DFT results

Within r2SCAN on HSE06 geometries, a magnesium-for-aluminum substitution neighboring a calcium-for-aluminum substitution in wurtzite AlN (charge +1, spin 3/2, about Cs symmetry, nucleus: Al with 4 N at 1.86 to 1.90 Å, 5.24 Å from the atom with the most spin, mean of 2 alike) (remark: a state with opposed spins is lower; the ground state is unsure) is found to have an aluminum-27 nuclear quadrupole coupling eQV_zz/h of 5.49 MHz and a N↑ − N↓ in the atom's Voronoi cell of -0.006 electrons.
A hydroxyl's O at interstitial H (charge +1) in amorphous Ga-Zn oxide (Ga:Zn = 1:1) was studied in r2SCAN with a full core hole (remark: such values missed their lab check; a learned potential made the glass; some sites include a lasting rearrangement of the glass), where its mean O K-edge XAS centroid shift for the 9 sites bonded to 1 Ga and 2 Zn, relative to the same atom in the defect-free structure equals 0.84 eV and its averaged shift in the mean absorption energy of the O K edge relative to the same atom without the defect, 5 sites bonded to 3 Zn equals 0.85 eV.